{"compound": "Cs2InGaH4", "space_group": "Amm2", "method": "r²SCAN+D4", "remark": "doubtful: it includes the strain energy of another functional's geometry", "formation energy [eV/atom]": -0.29}
{"compound": "AlCo2La", "space_group": "R-3m", "method": "HSE12s", "computed band gap [eV]": 0.00}
{"compound": "CoAl", "space_group": "P6/mmm", "method": "EAM (force field)", "lowest optical phonon at the zone centre (negative if imaginary) [cm⁻¹]": -148.0}
{"compound": "NbTaB2", "space_group": "Pmc21", "method": "HSE06", "volume [Å³/atom]": 11.2}